| Compound | Space group | System | Functional | Frequency of the lowest Γ-point optical mode (negative values denote imaginary frequencies) [cm-1] |
|---|---|---|---|---|
| Sn7GeAs8Se8 | P2 | external pressure of 3 GPa | rVV10 | 23.76 |
| Be2HgZnTe4 | Pmm2 | - | r2SCAN | 33.02 |